DFT results

Crystal, Case, Method, Remark, Result
m-phase HfO₂(010) film between TiN(001) contacts with 3.7 added oxygen atoms per square nanometer, "Al on N's site (2.4 Å into the monoclinic HfO2(010) from the electrode's outer plane; nearest its centre are Al at 0.0 Å, O at 1.8 Å and O at 1.9 Å) in a stack", PBEsol on r2SCAN geometries, atoms' shifts narrowly missed their lab check; one small model of the interface; includes a wider rearrangement of the stack; atoms move off their sites, "defect-induced initial-state ΔEB(O 1s) for one atom at a distance of 1.8 Å from the defect center -0.31 eV; initial-state O 1s core-electron binding energy shift (ΔCEBE) induced by the defect on one atom lying 1.9 Å from its centre, the 3rd of 3 classes at that radius from highest to lowest value 0.48 eV; initial-state ΔBE(O 1s) due to the defect (single atom, 2nd highest ΔBE of 3 site types 1.9 Å from defect center) 0.57 eV; initial-state O 1s core-level shift (CLS) in binding energy due to the defect for a single atom at 1.9 Å from its centre (highest in value of 3 inequivalent sites there) 0.68 eV; defect-induced initial-state ΔEB(O 1s) for one atom at a distance of 2.0 Å from the defect center 0.50 eV; defect-induced Hf 4f core-level binding energy shift (initial-state approximation, single atom at 3.0 Å from the defect centre, lower-valued of 2 groups there) 0.19 eV"
monoclinic HfO₂(001) slab supported on non-crystalline SiO₂, "interstitial H (charge -1; 5.2 Å into the amorphous SiO2 from the interface; nearest its centre are H at 0.0 Å, Si at 1.5 Å and O at 2.3 Å) in a stack", PBEsol on HSE06 geometries, atoms' shifts narrowly missed their lab check; one small model of the interface, "defect-induced O 1s XPS binding energy shift in the initial-state approximation, averaged over the 2 atoms forming the higher-valued of 2 sets located 3.9 Å from the center of the defect -0.45 eV; defect-induced initial-state ΔEB(O 1s) for one atom at a distance of 4.0 Å from the defect center -0.73 eV; defect-induced initial-state ΔEB(Si 2p) for one atom at a distance of 4.2 Å from the defect center -0.58 eV"